First-principles data

LaPdHg [P-62m], r2SCAN structure by r2SCAN meta-GGA → ballistic conductance per area (across the (0001) plane) 0.533 ×10¹⁵ S/m², ballistic conductance per area (across the (10-10) plane) 0.351 ×10¹⁵ S/m², ballistic conductance per area (across the (11-20) plane) 0.353 ×10¹⁵ S/m², ballistic conductance per area (across the (10-11) plane) 0.507 ×10¹⁵ S/m²
the gas-phase dissociative electron attachment e⁻ + OsMe2 → OsMe + CH3⁻ by r²SCAN-D4//ωB97X-D3(BJ) (remark: not checked against measurements) → thermochemical threshold energy at 0 K 2.84 eV
O(2×2)/Ru(0001) surface with hcp-site O at 1/4 ML coverage, C atom (in C3H7ClSi; bonded to 3 H and C) of reacted Si(nPr)Cl3 (split into C3H7ClSi (on O and Ru) and 2 × Cl (on Ru)), coverage = 0.99/nm2 by r²SCAN on r²SCAN+rVV10 geometries (remark: other products may be lower) → Bader charge of C (ground state) 0.02 e
ZB GaAs, Re replacing Ga (Re(Ga)) by r²SCAN with HSE06 band edges → highest stable charge 1 e, lowest stable charge 0.00 e